Crystal, Symmetry, Case, Functional, Remark, Result
gamma-Mg2GeO4, -, -, PBEsol, -, electron effective mass 0.33 m₀
PbCdSe2, Pmc2_1, -, PBEsol, without LO-TO splitting, highest phonon wavenumber at q = 0 (without LO–TO splitting) 191 cm^-1
Co4Pt, I4/m, spins 120° spiral, PBEsol, -, average nearest-neighbor distance ⟨d_NN⟩ 2.447 angstrom
LaIrBiO6, P-31c, on the lattice of LaIrSbO6, r2SCAN, -, total magnetic moment per atom 0.11 μB per atom